Calculated properties

O at an interstitial site in low-density amorphous InGaZnO4, ρ = 5.24 g cm⁻³, at a site where it rests at charge 0 as a peroxide ion, with O bonded to Ga at 1.86 Å, In at 2.18 Å, and O bonded to Zn at 2.02 Å, In at 2.18 Å
functional: DD-PBE0
remark: a learned potential made the glass; not checked against measurements, and a related check on crystals missed; a single hole may be bound too weakly; one site in one model
effective electron correlation energy (U): -0.73 eV